First-principles data

Crystal & Symmetry & Case & Functional & Remark & Magnetic moment [μB/atom] \\
\hline
Ru₂FeAl & Fm-3m & under biaxial strain of -0.8% in the (110) plane & DFT-PBEsol & not the ground state & 0.7 \\
SnReTe4 & C2/m & - & DFT (LDA) & - & 0.1 \\
barium ferroniobate & Fm-3m & - & mBEEF & not the ground state & 0.5 \\
Y2MnS4 & Fd-3m & +1% uniaxial strain along [001] & DFT-PBEsol & - & 0.7 \\